r²SCAN+rVV10 run on W2OF8 (C2/m), +3.6% biaxial strain in the (001) plane, other dimensions held finished: energy relative to the unstrained cell = 2.768 meV/atom, mean in-plane stress, positive in tension = 0.709 GPa
r2SCAN run on Pb5SnS4Se2 (P-3m1), +2.4% equibiaxial strain in (11-20) finished: energy relative to the unstrained cell = 9.593 meV/atom, mean in-plane stress, positive in tension = 2.273 GPa
PBEsol run on In4AlP4Sb (Imm2), uniaxially strained by +1.5% along [010], zero transverse strain finished: energy relative to the unstrained cell = 2.024 meV/atom, uniaxial stress, positive in tension = 1.651 GPa
PBEsol run on β-cristobalite SiO2 (I-42d), +1.5% equibiaxial strain in (110) finished: energy relative to the unstrained cell = 1.723 meV/atom, mean in-plane stress, positive in tension = 1.194 GPa
MACE-MPA-0 (machine-learned potential) run on rhombohedral BaTiO3 (R3m), +1.6% equibiaxial strain in (11-20) finished: energy relative to the unstrained cell = 4.604 meV/atom, mean in-plane stress, positive in tension = 3.251 GPa
PET-MAD-S 1.6 (machine-learned potential) run on Al2SiS (I-42d), +2% uniaxial strain along [100], other dimensions held finished: energy relative to the unstrained cell = 2.524 meV/atom, uniaxial stress, positive in tension = 1.894 GPa
vdW-DF run on InGaSSe2 (Cc), -1% biaxial strain in the (010) plane finished: energy relative to the unstrained cell = 1.063 meV/atom, mean in-plane stress, positive in tension = -0.581 GPa
PET-MAD-S 1.6 (machine-learned potential) run on Cd3HgZn2Te6 (Cm), +3% biaxial strain in the (100) plane finished: energy relative to the unstrained cell = 7.689 meV/atom, mean in-plane stress, positive in tension = 1.224 GPa
MACE-MPA-0 (machine-learned potential) run on epsilon-Au3In, under biaxial strain of +1.5% in the (001) plane, other dimensions fixed finished: energy relative to the unstrained cell = 5.332 meV/atom, mean in-plane stress, positive in tension = 2.842 GPa
GFN1-xTB (tight binding) run on In2Ga2As3Sb (P3m1), under biaxial strain of +1% in the (0001) plane, other dimensions fixed finished: energy relative to the unstrained cell = 1.897 meV/atom, mean in-plane stress, positive in tension = 1.109 GPa
AM05 run on Cu2ZnSiS4 (Pmn21), +2.25% uniaxial strain along [001] finished: energy relative to the unstrained cell = 3.918 meV/atom, uniaxial stress, positive in tension = 3.111 GPa
optPBE-vdW run on Be2CdZn3Te6 (P3m1), +1.5% shear, axes [1-100] and [11-20] finished: energy relative to the unstrained cell = 0.467 meV/atom, shear stress = 0.352 GPa
GFN1-xTB (tight binding) run on cubic AlAs, -0.5% equibiaxial strain in (111) finished: energy relative to the unstrained cell = 0.445 meV/atom, mean in-plane stress, positive in tension = -0.658 GPa
PBEsol run on CaIn2O4 (Fd-3m), -1.2% biaxial strain in the (001) plane finished: energy relative to the unstrained cell = 1.416 meV/atom, mean in-plane stress, positive in tension = -1.352 GPa
r2SCAN run on delafossite CuGaO2, uniaxially strained by +1.6% along [0001] finished: energy relative to the unstrained cell = 3.857 meV/atom, uniaxial stress, positive in tension = 7.084 GPa
PBEsol run on GeSi3C3Sn (Cm), -0.5% equibiaxial strain in (010) finished: energy relative to the unstrained cell = 0.751 meV/atom, mean in-plane stress, positive in tension = -1.660 GPa